First-principles data

Cs2InH5 (P4/mmm) (uniaxial [110] strain of +2%) was studied in r2SCAN meta-GGA, where its hole mass (harmonic mean over directions) equals 0.822 m_e, its energy relative to the unstrained cell equals 0.307 meV/atom and its uniaxial stress, positive in tension equals 0.282 GPa. CS2 (Pnma) was studied in r2SCAN+D3(BJ), where its hole mass (harmonic mean over directions) equals 1.603 m_e. C17H22B10 (P-1) (at 2 GPa) was studied in r2SCAN+D3(BJ)-ATM, where its hole mass (harmonic mean over directions) equals 3.240 m_e. Within HSE06 hybrid DFT, In6AlPSb6 (Imm2) (remark: doubtful: the gap is so narrow that the bands may be inverted) is found to have a hole mass (harmonic mean over directions) of 0.219 m_e. Within r2SCAN meta-GGA, LiNbRhTl (F-43m) is found to have a hole mass (harmonic mean over directions) of 0.333 m_e, a shear modulus (Hill average) of 54.44 GPa, a Young's modulus (Hill average) of 145.3 GPa, an elastic constant C11 of 191.7 GPa and an elastic constant C12 of 123.9 GPa. Within TASK, BeCd5Te6 (P3m1) ((11-20) in-plane biaxial strain of +2.4%) is found to have a hole mass (harmonic mean over directions) of 0.373 m_e. Sn2H7N3O2 (P-1) was studied in HSE06+D3(BJ) (remark: doubtful), where its hole mass (harmonic mean over directions) equals 1.436 m_e. Within DFT (PBEsol), Si3Ge5O16 (P1) (pressure: 3 GPa) (remark: doubtful) is found to have a hole mass (harmonic mean over directions) of 3.900 m_e. Within DFT-LDA, RbKLiP (P21/m) (remark: doubtful) is found to have a hole mass (harmonic mean over directions) of 3.637 m_e. Within r2SCAN+D3(BJ)-ATM, C18H18Br2N2O2 (P-1) (pressure: 2 GPa) is found to have a hole mass (harmonic mean over directions) of 2.001 m_e. carbon ditelluride (Pbcn) was studied in PBEsol+D3 (remark: doubtful), where its hole mass (harmonic mean over directions) equals 0.521 m_e. Within r2SCAN meta-GGA, NaAs3O4I2 (Amm2) (pressure: 8 GPa) is found to have a hole mass (harmonic mean over directions) of 0.520 m_e. CO2 (P42/mnm) (at 6 GPa) was studied in r2SCAN+D3(BJ) (remark: doubtful: two programs disagree under rVV10), where its hole mass (harmonic mean over directions) equals 1.946 m_e. Within r2SCAN meta-GGA, CsMg2Cd2As3 (Pmmm) is found to have a hole mass (harmonic mean over directions) of 0.340 m_e. Ti3Si4C7 (R3m) (+0.8% biaxial strain in the (0001) plane) was studied in HLE16 (remark: doubtful), where its hole mass (harmonic mean over directions) equals 0.758 m_e. Within r2SCAN meta-GGA, Ba3CaTe4 (P4/mmm) is found to have a hole mass (harmonic mean over directions) of 0.426 m_e, a shear modulus (Hill average) of 18.95 GPa, a Young's modulus (Hill average) of 47.47 GPa, an elastic constant C11 of 55.44 GPa and an elastic constant C12 of 29.60 GPa. Within r2SCAN meta-GGA, LiNaBi2Ti4O12 (Amm2) (remark: doubtful) is found to have a hole mass (harmonic mean over directions) of 1.231 m_e. YAlO3 (Pnma) (+1% biaxial strain in the (100) plane) was studied in DFT (PBEsol), where its hole mass (harmonic mean over directions) equals 1.058 m_e, its energy relative to the unstrained cell equals 2.280 meV/atom and its mean in-plane stress, positive in tension equals 3.685 GPa. Within PBEsol+D3, CsPbInBr5Cl (P1) (pressure: 1.5 GPa) is found to have a hole mass (harmonic mean over directions) of 1.383 m_e. Sr3Bi2Se6 (R-3m) (uniaxial [1-100] strain of -1.2%) was studied in r2SCAN+D3(BJ), where its hole mass (harmonic mean over directions) equals 0.673 m_e, its energy relative to the unstrained cell equals 0.863 meV/atom and its uniaxial stress, positive in tension equals -0.739 GPa. Within r2SCAN meta-GGA, GaAl3P3Bi (R3m) is found to have a hole mass (harmonic mean over directions) of 0.243 m_e, a shear modulus (Hill average) of 43.65 GPa, a Young's modulus (Hill average) of 109.5 GPa, an elastic constant C11 of 139.2 GPa and an elastic constant C12 of 44.81 GPa. Within r2SCAN meta-GGA, Lu2CCl2 (R-3m) (+1% uniaxial strain along [1-100]) is found to have a hole mass (harmonic mean over directions) of 1.028 m_e. Pb4MgS3Se2 (I4mm) (+3% shear strain between [100] and [001]) was studied in DFT (PBEsol) (remark: doubtful), where its hole mass (harmonic mean over directions) equals 0.238 m_e. Within mBJ, Na5H4F (R-3m) is found to have a hole mass (harmonic mean over directions) of 4.736 m_e.